gas-phase reaction Ru(Me-amd)3 → Ru(Me-amd)2 + Me-amd, Me-amd: N,N'-dimethylacetamidinato by r2SCAN-D4//PBE0-D3(BJ) (remark: not checked against measurements) -> bond dissociation enthalpy, ΔH_298 272.9 kJ mol⁻¹
gas-phase reaction Ni(acac)2 → Ni(acac) + acac, acac: acetylacetonato by CCSD(T)//PBE0-D3(BJ) (remark: not checked against measurements; a ground state's spin is unsure) -> bond dissociation enthalpy, ΔH_298 380.6 kJ mol⁻¹
gas-phase reaction SiCpMe3 → SiMe3 + Cp by r2SCAN-D4//PBE0-D3(BJ) (remark: not checked against measurements) -> bond dissociation enthalpy, ΔH_298 292.3 kJ mol⁻¹
gas-phase reaction ScCp2F → ScCp2 + F by ωB97M-V//PBE0-D3(BJ) (remark: not checked against measurements) -> bond dissociation enthalpy, ΔH_298 616.2 kJ mol⁻¹, reaction Gibbs free energy at 298 K and 1 bar 573 kJ mol⁻¹, reaction Gibbs free energy at 500 K and 1 bar 545 kJ mol⁻¹, reaction Gibbs free energy at 700 K and 1 bar 518 kJ mol⁻¹
gas-phase reaction GeCl3(NHMe) → GeCl3 + NHMe by PBE0-D3(BJ) (remark: not checked against measurements) -> bond dissociation enthalpy, ΔH_298 308.6 kJ mol⁻¹, ΔrS(298 K, 1 bar) 174 J/(mol K)
gas-phase reaction Rh(iPr-amd)3 → Rh(iPr-amd)2 + iPr-amd, iPr-amd: N,N'-diisopropylacetamidinato by PBE0-D3(BJ) (remark: not checked against measurements) -> bond dissociation enthalpy, ΔH_298 259.2 kJ mol⁻¹, ΔrS(298 K, 1 bar) 269 J/(mol K)
the gas-phase reaction ZrCl3(SMe) → ZrCl3 + SMe by ωB97M-V//PBE0-D3(BJ) (remark: not checked against measurements) -> bond dissociation enthalpy, ΔH_298 340.4 kJ mol⁻¹, reaction Gibbs free energy at 298 K and 1 bar 293 kJ mol⁻¹, reaction Gibbs free energy at 500 K and 1 bar 259 kJ mol⁻¹, reaction Gibbs free energy at 700 K and 1 bar 227 kJ mol⁻¹
gas-phase reaction Ni(hfac)2 → Ni(hfac) + hfac, hfac: hexafluoroacetylacetonato by r2SCAN-D4//PBE0-D3(BJ) (remark: not checked against measurements; a ground state's spin is unsure) -> bond dissociation enthalpy, ΔH_298 391.5 kJ mol⁻¹
the gas-phase reaction Ti(iPr)(OMe)3 → Ti(OMe)3 + iPr by PBE0-D3(BJ) -> bond dissociation enthalpy, ΔH_298 197.8 kJ mol⁻¹, ΔrS(298 K, 1 bar) 219 J/(mol K)
the gas-phase reaction GeCl4(NH3) → GeCl4 + NH3 by ωB97M(2)//PBE0-D3(BJ) (remark: not checked against measurements) -> bond dissociation enthalpy, ΔH_298 12.7 kJ mol⁻¹
the gas-phase reaction Mn(SiH3)(CO)5 → Mn(CO)5 + SiH3 by ωB97M-V//PBE0-D3(BJ) (remark: not checked against measurements) -> bond dissociation enthalpy, ΔH_298 264.3 kJ mol⁻¹, reaction Gibbs free energy at 298 K and 1 bar 218 kJ mol⁻¹, reaction Gibbs free energy at 500 K and 1 bar 186 kJ mol⁻¹, reaction Gibbs free energy at 700 K and 1 bar 154 kJ mol⁻¹
gas-phase reaction Mg(Me-amd)2 → Mg(Me-amd) + Me-amd, Me-amd: N,N'-dimethylacetamidinato by r2SCAN-D4//PBE0-D3(BJ) (remark: not checked against measurements) -> bond dissociation enthalpy, ΔH_298 406.4 kJ mol⁻¹
the gas-phase reaction CHF3 → CF3 + H by ωB97M-V//PBE0-D3(BJ) -> bond dissociation enthalpy, ΔH_298 445.8 kJ mol⁻¹, reaction Gibbs free energy at 298 K and 1 bar 410 kJ mol⁻¹, reaction Gibbs free energy at 500 K and 1 bar 385 kJ mol⁻¹, reaction Gibbs free energy at 700 K and 1 bar 359 kJ mol⁻¹
the gas-phase reaction Ti(NMe2)3(NEt2) → Ti(NMe2)3 + NEt2 by PBE0-D3(BJ) (remark: not checked against measurements) -> bond dissociation enthalpy, ΔH_298 311.5 kJ mol⁻¹, ΔrS(298 K, 1 bar) 188 J/(mol K)
the gas-phase reaction SnCl3Br → SnCl3 + Br by ωB97M-V//PBE0-D3(BJ) -> bond dissociation enthalpy, ΔH_298 286.9 kJ mol⁻¹, reaction Gibbs free energy at 298 K and 1 bar 246 kJ mol⁻¹, reaction Gibbs free energy at 500 K and 1 bar 217 kJ mol⁻¹, reaction Gibbs free energy at 700 K and 1 bar 188 kJ mol⁻¹
gas-phase reaction ZrCl(OMe)3 → ZrCl(OMe)2 + OMe by ωB97M(2)//PBE0-D3(BJ) (remark: not checked against measurements) -> bond dissociation enthalpy, ΔH_298 474.5 kJ mol⁻¹
the gas-phase reaction Mo(O)Et4 → Mo(O)Et3 + Et by r2SCAN-D4//PBE0-D3(BJ) -> bond dissociation enthalpy, ΔH_298 130.4 kJ mol⁻¹
the gas-phase reaction Pt(CO)3(CNMe) → Pt(CO)3 + CNMe, CNMe: methyl isocyanide by ωB97M(2)//PBE0-D3(BJ) (remark: not checked against measurements) -> bond dissociation enthalpy, ΔH_298 79.6 kJ mol⁻¹
gas-phase reaction CuCp(N2) → CuCp + N2 by CCSD(T)//PBE0-D3(BJ) -> bond dissociation enthalpy, ΔH_298 120.2 kJ mol⁻¹
gas-phase reaction WF3(OH)3 → WF3(OH)2 + OH by ωB97M(2)//PBE0-D3(BJ) (remark: not checked against measurements) -> bond dissociation enthalpy, ΔH_298 364.9 kJ mol⁻¹
gas-phase reaction MoCl5(OEt) → MoCl5 + OEt by r2SCAN-D4//PBE0-D3(BJ) (remark: not checked against measurements) -> bond dissociation enthalpy, ΔH_298 210.8 kJ mol⁻¹
gas-phase reaction SnCl3(NEt2) → SnCl3 + NEt2 by r2SCAN-D4//PBE0-D3(BJ) (remark: not checked against measurements) -> bond dissociation enthalpy, ΔH_298 216.3 kJ mol⁻¹
gas-phase reaction Hf(GeH3)Cl3 → HfCl3 + GeH3 by ωB97M-V//PBE0-D3(BJ) (remark: not checked against measurements) -> bond dissociation enthalpy, ΔH_298 247.2 kJ mol⁻¹, reaction Gibbs free energy at 298 K and 1 bar 201 kJ mol⁻¹, reaction Gibbs free energy at 500 K and 1 bar 168 kJ mol⁻¹, reaction Gibbs free energy at 700 K and 1 bar 135 kJ mol⁻¹
gas-phase reaction SnMe3(NC4H8) → SnMe3 + NC4H8, NC4H8: pyrrolidino by ωB97M(2)//PBE0-D3(BJ) (remark: not checked against measurements) -> bond dissociation enthalpy, ΔH_298 270.7 kJ mol⁻¹